Simulation summary

[PBEsol on HSE06 geometries] heteroepitaxial Si0.5Ge0.5 on Si(001) constrained to the substrate's in-plane lattice constant, Si vacancy (charge 0; 4.9 Å into the Si0.5Ge0.5 from the interface; nearest its centre are Si at 2.0 Å, Si at 2.0 Å and Ge at 2.1 Å) in a stack (remark: atoms' shifts narrowly missed their lab check; one small model of the interface): initial-state Ge 2p binding-energy shift caused by the defect (mean over 3 atoms 3.9 Å from the defect's centre) = -0.07 eV, initial-state Si 2p binding-energy shift caused by the defect (one atom 3.9 Å from the defect's centre) = -0.06 eV, initial-state Si 2p binding-energy shift caused by the defect (mean over 2 atoms 4.0 Å from the defect's centre) = -0.10 eV, initial-state Ge 2p binding-energy shift caused by the defect (one atom 4.0 Å from the defect's centre) = -0.09 eV, initial-state Si 2p binding-energy shift caused by the defect (one atom 4.4 Å from the defect's centre) = 0.00 eV
[PBEsol on HSE06 geometries] GeO2 on (001) germanium, Ge dangling bond (backed by three Ge) (charge -1; 1.3 Å into the Ge from the interface; nearest its centre are Ge at 0.0 Å, Ge at 2.5 Å and Ge at 2.5 Å) in a stack (remark: atoms' shifts narrowly missed their lab check; one small model of the interface): initial-state Ge 2p binding-energy shift caused by the defect (one atom 4.1 Å from the defect's centre) = -0.20 eV
[PBEsol on HSE06 geometries] relaxed-Si0.75Ge0.25(001)/SiO2 heterostructure, Ge dangling bond (backed by two Si and one Ge) (charge -1; 1.0 Å into the Si0.75Ge0.25 from the interface; nearest its centre are Ge at 0.0 Å, Si at 2.4 Å and Si at 2.5 Å) in a stack (remark: atoms' shifts narrowly missed their lab check; one small model of the interface; the alloy is an ordered stand-in): initial-state Ge 2p binding-energy shift caused by the defect (one atom 0.0 Å from the defect's centre) = -1.00 eV, initial-state Si 2p binding-energy shift caused by the defect (one atom 2.4 Å from the defect's centre) = -0.52 eV, initial-state Si 2p binding-energy shift caused by the defect (one atom 2.5 Å from the defect's centre) = -0.49 eV, initial-state Ge 2p binding-energy shift caused by the defect (one atom 2.5 Å from the defect's centre) = -0.54 eV, initial-state O 1s binding-energy shift caused by the defect (one atom 3.0 Å from the defect's centre) = -0.47 eV, initial-state O 1s binding-energy shift caused by the defect (one atom 3.1 Å from the defect's centre) = -0.36 eV